- Au in the Cu matrix at +0.6 GPa and a temperature of 350 °C: our DFT code (LDA) (remark: positive pressure is hydrostatic tension) solute relaxation volume 6.80 Å³, effective attempt frequency 2.70 THz, impurity diffusion activation energy 2.08 eV, base-10 logarithm of the solute diffusivity D in cm²/s -19.09
- Sb in Cu at 250 °C and +1 GPa: PBEsol (remark: positive pressure is hydrostatic tension) solute relaxation volume 10.9 Å³, effective attempt frequency 3.22 THz
- Sn in the Ag matrix at −1.5 GPa and a temperature of 110 °C: VASP (PBE) (remark: positive pressure is hydrostatic tension) solute relaxation volume 5.20 Å³, effective attempt frequency 1.90 THz, impurity diffusion activation energy 1.41 eV, base-10 logarithm of the solute diffusivity D in cm²/s -20.41
- Sb in Ag at 375 °C and −1.4 GPa: PBEsol (remark: positive pressure is hydrostatic tension) solute relaxation volume 6.74 Å³, effective attempt frequency 2.10 THz